{"formula": "ordered Cd₀.₅Zn₀.₅S", "sg": "P3m1, #156", "case": "+2.4% biaxial strain in the (10-10) plane", "xc": "PBE", "direction-averaged hole mass mh (harmonic mean) [mₑ]": 0.475, "strain energy Es [meV atom⁻¹]": 7.626, "mean in-plane stress σ∥ (positive = tensile) [GPa]": 2.344}
{"formula": "anti-NiAs-type niobium(III) nitride", "case": "+1% biaxial strain in the (0001) plane, other dimensions held", "xc": "PBEsol", "DOS within ~0.2 eV of EF [states/eV per atom]": 0.214, "average electron speed at the Fermi level [10⁵ m/s]": 4.693, "strain energy Es [meV atom⁻¹]": 5.234, "mean in-plane stress σ∥ (positive = tensile) [GPa]": 8.081}